Computed values

Within HSE06 hybrid DFT, lutetium bismuth selenide (Lu5BiSe4) (Immm, orthorhombic) (constrained to the Sc5BiSe4 lattice) is found to have a calculated band gap of 0.00 eV.
Within HSE12s, magnesium lead zinc telluride (MgPb2Zn3Te6) (P3m1, trigonal) (constrained to the MgHg2Zn3Te6 lattice) is found to have a calculated band gap of 0.99 eV.
SnPt3S8 (C2/m) (+1.2% biaxial strain in the (100) plane) was studied in HSE06 hybrid DFT, where its calculated band gap equals 1.30 eV.
chromium gallium nitride (Cr2GaN) (R3m, rhombohedral) was studied in DFT (PBEsol), where its calculated band gap equals 0.00 eV.
Within r2SCAN+rVV10, C7H6N4Se (P-1, triclinic) is found to have a calculated band gap of 1.94 eV.
KRhGeS4 (Imma, orthorhombic) was studied in HSE06 hybrid DFT, where its calculated band gap equals 1.15 eV.
Within DFT (PBEsol), ruthenium bismuth oxide (RuBi2O6) (C2/m, monoclinic) ((100) plane strained biaxially by +1.6%) is found to have a calculated band gap of 0.00 eV.
RuVMo2N2 (Amm2) was studied in HISS, where its calculated band gap equals 0.00 eV.
hafnium molybdenum phosphide (HfMo6P4) (P-6m2, hexagonal) was studied in HSEsol, where its calculated band gap equals 0.00 eV.
intermetallic TiBi4 (Ibam, orthorhombic) was studied in HISS+SOC, where its calculated band gap equals 0.00 eV.
Within HSE06 hybrid DFT, lithium barium bismuth antimonide (Li2Ba2BiSb) (Imma, orthorhombic) ((001) plane strained biaxially by +2%) is found to have a calculated band gap of 0.80 eV.
Pb2ZnWO6 (I4/m) was studied in GLLB-SC, where its calculated band gap equals 4.00 eV.
calcium cobalt arsenide (CaCo2As2) (I4/mmm, tetragonal) was studied in HSE03, where its calculated band gap equals 0.00 eV.
Within mBJ, rubidium indium bismuth chloride (Rb2InBiCl6) (R3, rhombohedral) (constrained to the K2InBiCl6 lattice) is found to have a calculated band gap of 2.44 eV.
MoH3F3 (R3m, rhombohedral) was studied in evGW0@r2SCAN, where its calculated band gap equals 5.30 eV.
Within HSE06 hybrid DFT, intermetallic TiFe2In (P4/mmm, tetragonal) (moments alternating up-down-up-down) is found to have a calculated band gap of 0.00 eV.
CdZnGeSe4 (I-4, tetragonal) (under biaxial strain of -4.5% in the (001) plane, other dimensions fixed) was studied in HSE06 hybrid DFT, where its calculated band gap equals 1.98 eV.
SnSi3O8 (Cmmm, orthorhombic) was studied in GW (G0W0 from r2SCAN), where its calculated band gap equals 6.18 eV.
BaIrSiO6 (P312) (on the lattice of BaIrGeO6) was studied in DFT (PBEsol), where its calculated band gap equals 0.00 eV.
TaMn4PtC2 (Immm) was studied in HSE06 hybrid DFT (remark: doubtful: it relaxed to a cell whose proportions differ from the given one's by over 8%), where its calculated band gap equals 0.00 eV.
Ge5C (Fmmm) was studied in SG4, where its calculated band gap equals 0.00 eV.
Within HISS, palladium nickel germanide (PdNi7Ge4) (P-3m1, trigonal) is found to have a calculated band gap of 0.00 eV.
Within HSE06 hybrid DFT, calcium bismuth indium sulfide (Ca2BiInS5) (Cmc21, orthorhombic) is found to have a calculated band gap of 2.42 eV.
zirconium palladium arsenide (Zr3Pd4As4) (I-42m, tetragonal) (constrained to the Zr3Pd4Sb4 lattice) was studied in DFT (PBEsol), where its calculated band gap equals 0.53 eV.
Within DD-r2SCANH, RbAsH4 (C2, monoclinic) is found to have a calculated band gap of 3.76 eV.
intermetallic Ir4CuAuZn6 (P2/m, monoclinic) was studied in r2SCAN meta-GGA, where its calculated band gap equals 0.00 eV.
FeSi2C6P6 (P-31m, trigonal) was studied in HSE06 hybrid DFT, where its calculated band gap equals 0.76 eV.
Within r2SCAN meta-GGA, V6NO (R-3, rhombohedral) (constrained to the Ti6NO lattice) is found to have a calculated band gap of 0.00 eV.
Within HSE06 hybrid DFT, PtSTe (F-43m) is found to have a calculated band gap of 1.15 eV.
cesium potassium vanadium bromide (Cs2KVBr6) (Fm-3m, cubic) (constrained to the Cs2KVCl6 lattice) was studied in TM, where its calculated band gap equals 0.00 eV.
LuLiSn2 (P4/nmm) (on the lattice of LuZnSn2) was studied in MS-PBEl, where its calculated band gap equals 0.00 eV.
Within HISS, Cs2Na2Mg4Sb3As (I4mm, tetragonal) is found to have a calculated band gap of 1.47 eV.